{"compound": "KBaTa2O6", "space_group": "Fm-3m", "method": "r²SCAN+SOC", "electronic density of states near the Fermi level (within about 0.2 eV) [states/eV per atom]": 0.166}
{"compound": "HfZr3Pt4Pd8", "space_group": "I4/mmm", "method": "PBEsol", "electronic density of states near the Fermi level (within about 0.4 eV) [states/eV per atom]": 0.461}
{"compound": "C18H12F4", "space_group": "P-1", "system": "+1% uniaxial strain along [010]", "method": "non-SCC DFTB+LJ (tight binding)", "remark": "doubtful", "m_e* [m_0]": 5.72}
{"compound": "Cd2Sn2STe3", "space_group": "Pmmm", "method": "r2SCAN", "volume [Å³ per atom]": 28.2}
{"compound": "Sn5STe4", "space_group": "Imm2", "method": "MACE-MPA-0 (machine-learned potential)", "volume [Å³ per atom]": 31.6}
{"compound": "MnCoAl", "space_group": "I4mm", "system": "on the lattice of MnCoGa", "method": "HSE06", "magnetization M [μB per atom]": 1.74}
{"compound": "MoFe3B4", "space_group": "Pm", "method": "r2SCAN", "unit-cell edge length a [Å]": 4.213, "lattice constant b [Å]": 2.980, "lattice constant c [Å]": 5.669, "ρ [g/cm^3]": 7.157, "average nearest-neighbor distance [Å]": 1.987}
{"compound": "OsTlBr6", "space_group": "R-3m", "method": "HSE06", "magnetization M [μB per atom]": 0.00}
{"compound": "NbTiMoS6", "space_group": "P3m1", "method": "rev-vdW-DF2", "electronic density of states near the Fermi level (within about 0.2 eV) [states/eV per atom]": 0.472}
{"compound": "Fe4IrCoGe2", "space_group": "P-4m2", "method": "PBEsol+DMFT", "maximum PM-phase persistent d-shell moment [μ_B]": 2.497, "largest instantaneous d-electron local moment [μ_B]": 2.712}
{"compound": "C7H5AtO2", "space_group": "P21", "method": "rVV10", "remark": "doubtful", "m_e* [m_0]": 4.24}
{"compound": "MgCdSeTe", "space_group": "R3m", "system": "-1% biaxial strain in the (10-10) plane", "method": "HSE06", "volume [Å³ per atom]": 30.5}
{"compound": "BaSrAgBi", "space_group": "F-43m", "system": "-2% biaxial strain in the (111) plane", "method": "LAK", "energy difference ΔE with respect to the unstrained lattice [meV/atom]": 4.839, "avg. in-plane stress (+ = tension) [GPa]": -1.003}
{"compound": "CH3Cl3Sn", "space_group": "Pnma", "method": "vdW-DF-cx", "remark": "doubtful", "harmonic mean of the directional hole effective masses [m_0]": 1.671}
{"compound": "NaBa3Ta2O9", "space_group": "P-3m1", "system": "+1.8% shear strain between [1-100] and [11-20]", "method": "PBEsol", "electronic density of states near the Fermi level (within about 0.4 eV) [states/eV per atom]": 0.651, "energy difference ΔE with respect to the unstrained lattice [meV/atom]": 0.861, "σ_shear [GPa]": 1.075}
{"compound": "Cr2OSBr2", "space_group": "Pmmn", "method": "HSE06", "theoretical VBM–CBM gap [eV]": 2.22}
{"compound": "RuRh4Ni5", "space_group": "P3m1", "method": "r2SCAN", "remark": "doubtful", "E_form [eV/atom]": 0.10}
{"compound": "CaAgTeBr", "space_group": "R-3m", "method": "PET-MAD-S 1.6+D3(BJ) (machine-learned potential)", "remark": "without LO-TO splitting", "highest phonon wavenumber at q = 0 (without LO–TO splitting) [cm^-1]": 219}
{"compound": "C16H11N3", "space_group": "P-1", "system": "at 4 GPa", "method": "HSE06+D3", "unit-cell edge length a [Å]": 8.022, "lattice constant b [Å]": 8.108, "lattice constant c [Å]": 8.464, "ρ [g/cm^3]": 1.677, "average nearest-neighbor distance [Å]": 1.155, "shortest H–X distance (X in the first shell) [Å]": 1.073}
{"compound": "SrWPO2", "space_group": "P4/mmm", "system": "at 4 GPa", "method": "PBEsol", "theoretical VBM–CBM gap [eV]": 0.00}
{"compound": "LaScOS2", "space_group": "P4/nmm", "method": "MACE-MPA-0 (machine-learned potential)", "volume [Å³ per atom]": 20.5}
{"compound": "CoRh3Sb4S4", "space_group": "R3", "method": "rSCAN", "harmonic mean of the directional hole effective masses [m_0]": 0.429}
{"compound": "Ag2MgSiO4", "space_group": "I-4", "system": "at 8 GPa", "method": "PBEsol", "volume [Å³ per atom]": 12.1}
{"compound": "CrB-type YGe", "method": "BEEF-vdW", "volume [Å³ per atom]": 22.9}